DFT results

[PBEsol] ZrScAl [P3m1], (2,2) superlattice: density of states within about 0.4 eV of the Fermi energy = 1.095 states/eV per atom
[LDA] Mn₂FeIr₂CoAl₂ [P-4m2]: density of states within about 0.4 eV of the Fermi energy = 0.755 states/eV per atom, electron spin polarization in an energy window around E_F = 72.73 %, max. atomic spin moment m_s = 2.835 μ_B
[r2SCAN] HfPdNiAl [F-43m]: density of states within about 0.4 eV of the Fermi energy = 0.581 states/eV per atom
[r2SCAN] CoCu2Ni2 [I4mm]: density of states within about 0.4 eV of the Fermi energy = 0.916 states/eV per atom, electron spin polarization in an energy window around E_F = -57.96 %, max. atomic spin moment m_s = 1.985 μ_B
[r2SCAN] HfZr₆In [P-6m2]: density of states within about 0.4 eV of the Fermi energy = 0.892 states/eV per atom
[rMS-RPBEl] TiNiIn [P6₃/mmc]: density of states within about 0.4 eV of the Fermi energy = 0.762 states/eV per atom
[r2SCAN] IrCd₂Sn₂ [Aea2], (1,1) superlattice: density of states within about 0.4 eV of the Fermi energy = 0.484 states/eV per atom
[PBEsol] dinickel boride (Ni₂B) [I4/mcm]: density of states within about 0.4 eV of the Fermi energy = 0.648 states/eV per atom